- BeHg2Te3 (beryllium mercury telluride) (Cmc2_1): PET-OMAD-S+D3(BJ) (machine-learned potential) energy of formation -0.1 eV/atom
- SrLi4Ge3 (strontium lithium germanide) (P4/mmm): SevenNet-0 (machine-learned potential) (remark: doubtful: it relaxed to a cell whose proportions differ from the given one's by over 8%) energy of formation -0.3 eV/atom
- Zr4NiPtGe2Si2 (Cm): BEEF-vdW (remark: doubtful: it includes the strain energy of another functional's geometry) energy of formation -0.9 eV/atom
- HfTiS3Se (Cm): PET-MAD-S 1.6 (machine-learned potential) (remark: doubtful: it includes the strain energy of another functional's geometry) energy of formation -1.6 eV/atom
- YSc2InN4 (Pmmm): optB88-vdW energy of formation -1.5 eV/atom
- Al2B5N4P3 (Imm2): OFR2 energy of formation -0.4 eV/atom
- ZrMnNi6 intermetallic (P4/mmm): r²SCAN+rVV10 energy of formation -0.3 eV/atom
- Mo3Pt12Al (P4/mmm): r2SCAN meta-GGA (remark: doubtful) energy of formation -0.3 eV/atom
- Nb2P3 (niobium phosphide) (C2/m): HSE06 hybrid DFT energy of formation -0.7 eV/atom
- La2Ni4CuSi3 (lanthanum nickel copper silicide) (P-4m2): r2SCAN meta-GGA energy of formation -0.6 eV/atom
- Ba2CdN2 (I4/mmm): r2SCAN meta-GGA (remark: doubtful) energy of formation -0.5 eV/atom
- Cr4Zn2CP (P-3m1): BLYP (remark: doubtful: it includes the strain energy of another functional's geometry) energy of formation 0.1 eV/atom